First-principles data

At the vdW-DF-cx level, TaW2Sn [Ama2] shows a density of states within about 0.4 eV of the Fermi level of 0.442 states/eV per atom.
According to HSE06, substitutional chlorine on the sulfur site (site 3 of 4) in CsIn5S8 [C2/m] (x_Cl = 4.17%) has a theoretical widest gap near the Fermi level of 2.209 eV and a theoretical gap between filled and empty levels of 0.000 eV.
According to r²SCAN, substitutional potassium on the sodium site (4-fold site) in Na10SrSn12 [I-43m] (1/20 substitution) has a lattice constant a of 11.31 Å, a mean distance from the doped site to its 4 nearest neighbours of 3.415 Å and a change in volume per atom of 1.300 %.
At the r2SCAN+D3(BJ) level, Sn substituting for Hf (site 2 of 2) in Hf4ZrS10 [P-3m1] (1 in 12) shows a substitution energy of 4.39 eV.
At the r²SCAN level, LaCu6Si2 [P4/mmm] shows a lattice constant a of 4.148 Å and a lattice constant c of 7.641 Å.
According to HSE06, Sr2Au3Bi [Fmmm] has a density of states within about 0.4 eV of the Fermi level of 0.242 states/eV per atom.
At the PBEsol level, the Hg5SeTe4 (100) surface [I-4] (5.1 Å thick film) shows a theoretical smallest direct gap of 1.608 eV.
According to r²SCAN, the Sc2Mn2CSi2 (100) surface [I4/mmm] (7.5 Å thick film) has a mean distance to the nearest neighbour of 2.193 Å, a distance between the film's outermost nuclei of 6.302 Å and a shortest distance between two atoms of 1.899 Å.
At the HSE06 level, substitutional hafnium on the indium site in rock salt indium(III) arsenide [Fm-3m] (1/16 substitution) shows a density of states within about 0.4 eV of the Fermi level of 0.421 states/eV per atom.
According to r2SCAN+rVV10+SOC, an isolated sheet of antimony(III) sulfide (Sb2S3) [P2_1/c] (1-layer) has an ionization energy of 5.86 eV.
According to r2SCAN+D3(BJ), an isolated sheet of ZrSe2Br2 [P-1] (layer count 2) has an electron affinity of 4.42 eV.
At the HSE06 level, the InGaAlP3 (110) surface [Cmc2_1] (11.6 Å thick film) shows a surface energy of 0.72 J/m².
At the SevenNet-0 (machine-learned potential) level, Ti2Au2AlIn [Amm2] shows an elastic Debye temperature of 208.7 K.
According to r²SCAN, silver indium diselenide (AgInSe2) [C2/m] has a theoretical band gap of 0.00 eV. Measurements on AgInSe2 (I-42d) find a band gap of 1.2 eV.
At the LDA level, a neutral aluminum-site vacancy (site 2 of 3) in RuCo2Ni3Al6 [I4mm] (24-atom host supercell) shows a density of states within about 0.4 eV of the Fermi level of 0.513 states/eV per atom, a net spin moment of the cell of 0.004 μB and a largest spin moment on one atom of 0.002 μB.
According to HISS, ThSe2Cl2 [C2/m] has a theoretical widest gap near the Fermi level of 2.355 eV and a theoretical gap between filled and empty levels of 2.355 eV.